Simulation summary

| Compound | Symmetry | Method | Computed band gap [eV] |
|---|---|---|---|
| Mg2HgF6 | P-31m | HSE06 | 5.01 |
| NaBO2 (sodium metaborate) | I-42d | DD-r2SCANH | 10.54 |